DFT results

According to r2SCAN+D3(BJ), Cu2SnGeO6 in Pmm2, orthorhombic (remark: doubtful: the cell and its end members may not have kept one structure) has a ΔE_mix vs. Pmma CuGeO3 and Pmma CuSnO3 of 86.88 meV/atom.